| Crystal | System | Method | min. d(N–Mo), adsorbate N to surface Mo [Å] |
|---|---|---|---|
| atomic N adsorbed on Mo(110), with half a layer of O in threefold hollows (2×1) | adsorbate loading of 0.89 per nm² | r2SCAN+rVV10 | 1.95 |